Computed values

Compound & Space group & System & Method & Theoretical band gap [eV] \\
\hline
AlTi$_5$Sb$_2$ (101) & #140 & 11.5 Å thick & HISS & 0.00 \\